[r²SCAN] Y3InC3 in Pmma: ε′(633 nm) = 2.9, dielectric loss factor ε″ at 633 nm wavelength = 9.7
[r²SCAN] CoNi2Pd in R3m: ε′(633 nm) = -18, dielectric loss factor ε″ at 633 nm wavelength = 25
[r²SCAN] NaHoPd6O8 in Pm-3: ε′(633 nm) = 0.96, dielectric loss factor ε″ at 633 nm wavelength = 13
[r²SCAN] Y3Rh2PtIn3 in P-62m: ε′(633 nm) = 1.6, dielectric loss factor ε″ at 633 nm wavelength = 12
[r²SCAN] Ti2Nb2GaC3 in P63/mmc: ε′(633 nm) = 0.49, dielectric loss factor ε″ at 633 nm wavelength = 30
[r²SCAN] Mg2Ni2AgZn5 in P4/mbm: ε′(633 nm) = -10, dielectric loss factor ε″ at 633 nm wavelength = 15
[r²SCAN] Cu10ZnAl6 in P-31m: ε′(633 nm) = -3.5, dielectric loss factor ε″ at 633 nm wavelength = 19
[r²SCAN] La2Au7Al3 in P2/m: ε′(633 nm) = -6.8, dielectric loss factor ε″ at 633 nm wavelength = 13
[r²SCAN] Nb3V8Sn in P3m1: ε′(633 nm) = -0.56, dielectric loss factor ε″ at 633 nm wavelength = 30
[r²SCAN] BaGaGe in P-6m2: ε′(633 nm) = 11, dielectric loss factor ε″ at 633 nm wavelength = 13
[r²SCAN] TaNbRhIr in I-4m2: ε′(633 nm) = 13, dielectric loss factor ε″ at 633 nm wavelength = 24
[r²SCAN] Ti4O3N in Pm-3m: ε′(633 nm) = -18, dielectric loss factor ε″ at 633 nm wavelength = 9.2